{"formula": "MnCaCl₆", "case": "neutral missing Ca atom (v(Ca)) in a sheet, 32-atom simulation cell", "xc": "r²SCAN", "remark": "doubtful: the cell isn't fully relaxed", "IP [eV]": 7.8}
{"formula": "BiRhBr6", "sg": "C2", "xc": "PBEsol+DMFT", "largest long-lived d-shell local moment in the paramagnetic state [μB]": 0.000, "largest instantaneous d-shell magnetic moment [μB]": 1.121}
{"formula": "PdCs₂I₂Br₄", "sg": "No. 139", "xc": "B3LYP", "theoretical widest gap in the density of states around E_F [eV]": 1.886, "theoretical energy of the lowest unoccupied state relative to the highest occupied state [eV]": 1.886}
{"formula": "Sn₃CaSe₄", "sg": "No. 65", "xc": "HSE06", "theoretical energy of the lowest unoccupied state relative to the highest occupied state [eV]": 0.000}